Calculated properties

Task: estimate the r2SCAN result for Hf₂Te (P6₃/mmc, #194).
Answer: bulk modulus 106 GPa

Task: estimate the r2SCAN+rVV10 with HSE06 band edges result for a film of La₂O₂Se(0001) (P3̄m1) on HfO₂(111) (Fm3̄m).
Answer: valence offset (film less substrate) 1.55 eV and conduction offset (film less substrate) -0.619 eV

Q: What does r2SCAN+rVV10 give for a film of Cu(111) on Ti-terminated Ti₃AlC₂(0001)?
A: The work of separation is 4.20 J/m², the work of adhesion (at most twice the metal's surface energy) is 3.71 J/m², the contact angle is 0 degrees and the spacing is 2.30 Å.

Task: estimate the r2SCAN+rVV10 result for MoO₃(100) (Pnma) on ZnTe(110) (F4̄3m), lattice match 2.
Answer: work of separation 0.204 J/m², shortest distance across 2.70 Å and interface dipole 1.48 eV